DFT results

a free-standing (111) film of 5 cation layers cut from polar orthorhombic (Pca21) Hf0.5Zr0.5O2 (polar axis c, Hf and Zr in alternate planes, with 3 H2O taken up on each face and 1 × (H⁺ taken off on the positive face and H⁺ added on the negative face) per 45 Å² cell) was studied in one-shot HSE06 on r2SCAN+rVV10 orbitals and geometries (remark: not checked against measurements; sensitive to the arrangement of H; the k-mesh can miss a band edge), where its electron affinity (from the bulk band edge, polarization's positive face) equals 2.05 eV and its electron affinity (from the bulk band edge, polarization's negative face) equals 1.05 eV.
a freestanding ZrO2 membrane with (100) faces and 3 cation layers, derived from the antipolar orthorhombic Pbca polymorph (pristine surface, indexed using lattice parameters 10.1, 5.3 and 5.1 Å) was studied in r2SCAN+rVV10 (remark: not checked against measurements; it may have no barrier to the lower form; only metastable; the k-mesh can miss a band edge), where its electron affinity (from the bulk band edge, face with the higher vacuum level) equals 3.57 eV and its electron affinity (from the bulk band edge, face with the lower vacuum level) equals 3.23 eV.
Within one-shot HSE06 on r2SCAN+rVV10 orbitals and geometries, a freestanding HfO2 membrane with (010) faces and 6 cation layers, derived from the antipolar orthorhombic Pbca polymorph (clean surfaces, biaxial strain ε = -1.5%, indices of the 10.0 × 5.2 × 5.0 Å bulk cell) (remark: not checked against measurements; the k-mesh can miss a band edge) is found to have an electron affinity (from the bulk band edge, mean of both faces) of 3.01 eV.